Simulation summary

compound & space group & system & functional & remark & result \\
\hline
YB6 & Pm-3m & - & AM05 & - & density of states within about 0.2 eV of the Fermi level 0.121 states/eV per atom \\
WNb$_2$S$_2$Se$_4$ & P3m1 & - & rev-vdW-DF2 & - & density of states within about 0.2 eV of the Fermi level 0.615 states/eV per atom \\
In$_3$As$_2$Sb & P$\bar{3}$m1 & - & LDA (VWN) & - & density of states within about 0.2 eV of the Fermi level 0.496 states/eV per atom \\
gadolinium ditelluride & P4/nmm & +2% axial strain in the [001] direction & HSE06 & doubtful & density of states within about 0.2 eV of the Fermi level 0.145 states/eV per atom \\
NiAgCu2 & P2/m & - & HSE12s & - & density of states within about 0.2 eV of the Fermi level 0.277 states/eV per atom; mean Fermi velocity 9.321 10⁵ m/s \\
AlY & Cmcm & - & PBEsol+SOC & - & density of states within about 0.2 eV of the Fermi level 1.180 states/eV per atom; mean Fermi velocity 2.692 10⁵ m/s \\
CdNiCu$_4$ & P4/mmm & - & LDA & - & density of states within about 0.2 eV of the Fermi level 0.352 states/eV per atom \\
Sn$_3$Au$_2$In$_2$ & I4/mmm & under uniaxial strain of +1.5% in the [010] direction, other dimensions fixed & GGA-PBEsol & - & density of states within about 0.2 eV of the Fermi level 0.420 states/eV per atom \\
Sn$_4$PtIrCaSr & Amm2 & +1% (001) biaxial strain, out-of-plane dimension fixed & r²SCAN & - & density of states within about 0.2 eV of the Fermi level 0.381 states/eV per atom; energy relative to the unstrained cell 3.067 meV/atom; mean in-plane stress, positive in tension 1.975 GPa \\
CoAgInBi & Pmn21 & -0.75% uniaxial strain along [100] & r²SCAN & - & density of states within about 0.2 eV of the Fermi level 0.548 states/eV per atom; energy relative to the unstrained cell 0.211 meV/atom; uniaxial stress, positive in tension -0.387 GPa \\
ordered Ta$_{0.2}$Nb$_{0.8}$Ru & P2/m & P = 7.5 GPa & LDA & - & density of states within about 0.2 eV of the Fermi level 0.671 states/eV per atom \\
Pt2NiAl3 & P-4m2 & at 8 GPa & HSE06 & - & density of states within about 0.2 eV of the Fermi level 0.338 states/eV per atom \\
GaZr$_2$C & P6$_3$/mmc & - & r²SCAN & - & density of states within about 0.2 eV of the Fermi level 0.322 states/eV per atom \\
MnCrMo$_2$ & Fm$\bar{3}$m & - & r²SCAN & - & density of states within about 0.2 eV of the Fermi level 0.920 states/eV per atom; mean Fermi velocity 3.397 10⁵ m/s; shear modulus (Hill average) 110.8 GPa; Young's modulus (Hill average) 293.1 GPa; elastic constant C11 449.8 GPa; elastic constant C12 189.7 GPa \\
NiBa$_4$ & Fdd2 & - & GGA-PBEsol & - & density of states within about 0.2 eV of the Fermi level 0.867 states/eV per atom \\
Ni$_2$Ti$_4$Si$_3$Ge & Amm2 & lattice parameters set to Ti$_4$Pd$_2$Si$_3$Ge values & GGA-PBEsol & - & density of states within about 0.2 eV of the Fermi level 0.578 states/eV per atom \\
CoPd$_6$Fe & P4/mmm & - & LDA & - & density of states within about 0.2 eV of the Fermi level 1.407 states/eV per atom; spin polarisation near the Fermi level -61.25 %; largest spin moment on one atom 3.192 μB \\
PdTaTe$_4$ & Cm & +1% (100) biaxial strain, out-of-plane dimension fixed & MGGAC & - & density of states within about 0.2 eV of the Fermi level 0.559 states/eV per atom \\
ZnZr$_2$N & Cmcm & - & GGA-PBEsol & - & density of states within about 0.2 eV of the Fermi level 0.494 states/eV per atom; shear modulus (Hill average) 86.53 GPa; Young's modulus (Hill average) 218.3 GPa; Poisson's ratio (Hill average) 0.262; longitudinal speed of sound in a polycrystal 6.124 km/s; transverse speed of sound in a polycrystal 3.480 km/s \\
Co$_3$MoW$_2$ & Pmm2 & +2.4% (010) biaxial strain, out-of-plane dimension fixed & HISS & doubtful: the k-mesh, or the interpolation on it, may be too coarse & density of states within about 0.2 eV of the Fermi level 0.649 states/eV per atom \\
In$_4$AuCuSr$_2$ & Amm2 & - & vdW-DF-cx & doubtful & density of states within about 0.2 eV of the Fermi level 0.431 states/eV per atom \\
In$_6$Mg$_2$SrBa & C222 & -1.5% (001) biaxial strain & AM05 & - & density of states within about 0.2 eV of the Fermi level 0.311 states/eV per atom \\
PbLi$_8$ & I4/mmm & - & vdW-DF-C09 & - & density of states within about 0.2 eV of the Fermi level 0.409 states/eV per atom; elastic constant C11 41.78 GPa; elastic constant C12 -3.20 GPa; elastic constant C13 10.55 GPa; elastic constant C33 38.35 GPa; elastic constant C44 14.31 GPa \\
FeBe$_5$ & F$\bar{4}$3m & +1.5% axial strain in the [001] direction & HSE06 & - & density of states within about 0.2 eV of the Fermi level 0.178 states/eV per atom; spin polarisation near the Fermi level -48.74 %; largest spin moment on one atom 2.512 μB \\